formula, system, functional, remark, result
gaseous Ru(Me-amd)2⁻, "doublet, anion of: bis(N,N'-dimethylacetamidinato)ruthenium", ωB97X-D3(BJ), more diffuse functions might bind the anion more, zero-point energy 7.070 eV
gaseous Cu(CO)3, name: tricarbonylcopper, ωB97X-D3(BJ), -, zero-point energy 0.605 eV; lowest harmonic wavenumber 56 cm-1; highest harmonic wavenumber 2208 cm-1
gaseous BiOF⁻, "doublet, anion of: fluorooxobismuth", ωB97X-D3(BJ), -, zero-point energy 0.084 eV
gaseous SnCl4(py), name: tetrachloro(pyridine)tin, ωB97X-D3(BJ), -, zero-point energy 2.647 eV
gaseous ZrH⁺, "triplet, cation of: zirconium monohydride", ωB97X-D3(BJ), -, zero-point energy 0.108 eV; harmonic wavenumber 1750 cm-1
gaseous ZrF(OH)2, name: fluorodihydroxozirconium, ωB97X-D3(BJ), -, zero-point energy 0.726 eV; lowest harmonic wavenumber 57 cm-1; highest harmonic wavenumber 4012 cm-1
gaseous GeCl2(PH3)⁺, "doublet, cation of: dichloro(phosphine)germanium", ωB97X-D3(BJ), -, zero-point energy 0.834 eV; lowest harmonic wavenumber 81 cm-1; highest harmonic wavenumber 2570 cm-1
gaseous In(vinyl)2⁻, "singlet, anion of: divinylindium", ωB97X-D3(BJ), -, zero-point energy 2.176 eV
gaseous Mo(NtBu), name: (tert-butylimido)molybdenum, ωB97X-D3(BJ), a ground state's spin is unsure, zero-point energy 3.455 eV
gaseous triazole⁺, "doublet, cation of: 1,2,4-triazole", ωB97X-D3(BJ), -, zero-point energy 1.595 eV; lowest harmonic wavenumber 512 cm-1; highest harmonic wavenumber 3545 cm-1
gaseous Si(NEt2), name: (diethylamido)silicon, ωB97X-D3(BJ), -, zero-point energy 3.831 eV
gaseous AsH(NMe2)⁺, "singlet, cation of: (dimethylamido)hydridoarsenic", ωB97X-D3(BJ), -, zero-point energy 2.505 eV
gaseous ZrMe4⁻, "doublet, anion of: tetramethylzirconium", ωB97X-D3(BJ), -, zero-point energy 3.616 eV
gaseous Hf(MeCp)Me(OMe)⁺, "singlet, cation of: methoxo(methyl)(methylcyclopentadienyl)hafnium", ωB97X-D3(BJ), -, zero-point energy 5.165 eV
gaseous TiCl3(OH), name: trichloro(hydroxo)titanium, ωB97X-D3(BJ), -, zero-point energy 0.459 eV; lowest harmonic wavenumber 102 cm-1; highest harmonic wavenumber 3930 cm-1
gaseous HfCpH3⁻, "doublet, anion of: (cyclopentadienyl)trihydridohafnium", ωB97X-D3(BJ), -, zero-point energy 2.668 eV
gaseous VOF, name: fluorooxovanadium, ωB97X-D3(BJ), -, zero-point energy 0.115 eV
gaseous AsH2Br⁻, "doublet, anion of: bromoarsine", ωB97X-D3(BJ), -, zero-point energy 0.386 eV
gaseous GeFBr3⁺, "doublet, cation of: tribromofluorogermane", ωB97X-D3(BJ), -, zero-point energy 0.147 eV; lowest harmonic wavenumber 73 cm-1; highest harmonic wavenumber 796 cm-1
gaseous GeF2Br⁻, "singlet, anion of: bromodifluorogermyl radical", ωB97X-D3(BJ), -, zero-point energy 0.120 eV
gaseous Mo(OMe)3, name: trimethoxomolybdenum, ωB97X-D3(BJ), -, zero-point energy 3.391 eV
gaseous TiF(NH3), name: amminefluorotitanium, ωB97X-D3(BJ), a ground state's spin is unsure, zero-point energy 1.055 eV; lowest harmonic wavenumber 75 cm-1; highest harmonic wavenumber 3574 cm-1
gaseous IrO4⁺, "singlet, cation of: iridium tetroxide", ωB97X-D3(BJ), -, zero-point energy 0.375 eV; lowest harmonic wavenumber 349 cm-1; highest harmonic wavenumber 1082 cm-1
gaseous TiF4(NCMe)⁻, "doublet, in loosely held pieces, anion of: (acetonitrile)tetrafluorotitanium", ωB97X-D3(BJ), -, zero-point energy 1.470 eV
gaseous Cu(PF3)⁻, "singlet, anion of: (trifluorophosphine)copper", ωB97X-D3(BJ), -, zero-point energy 0.226 eV; lowest harmonic wavenumber 77 cm-1; highest harmonic wavenumber 803 cm-1
gaseous ZnF2⁺, "doublet, cation of: zinc difluoride", ωB97X-D3(BJ), -, zero-point energy 0.065 eV
gaseous Ti(MeCp)I3⁺, "doublet, rearranged, cation of: triiodo(methylcyclopentadienyl)titanium", ωB97X-D3(BJ), -, zero-point energy 3.172 eV
gaseous V(NMe2)2⁺, "triplet, cation of: bis(dimethylamido)vanadium", ωB97X-D3(BJ), -, zero-point energy 4.475 eV
gaseous Zn(CF3)2, name: bis(trifluoromethyl)zinc, ωB97X-D3(BJ), -, zero-point energy 0.728 eV
gaseous SiCl3(OCH2CF3)⁺, "doublet, cation of: trichloro(2,2,2-trifluoroethoxy)silane", ωB97X-D3(BJ), -, zero-point energy 1.426 eV
gaseous MoCl4I⁺, "singlet, cation of: tetrachloroiodomolybdenum", ωB97X-D3(BJ), a ground state's spin is unsure, zero-point energy 0.188 eV; lowest harmonic wavenumber 35 cm-1; highest harmonic wavenumber 459 cm-1
gaseous GaMe(NH3)⁺, "doublet, cation of: ammine(methyl)gallium", ωB97X-D3(BJ), -, zero-point energy 2.012 eV